DFT results

With PET-OMat-S (machine-learned potential), we obtain for Pt3Cu [Pmmm] a volume of 14.8 Å³/atom.
Calculations on niobium tungsten sulfide (NbWS4) [P-6m2] with GFN1-xTB (tight binding) yield a volume of 16.8 Å³/atom.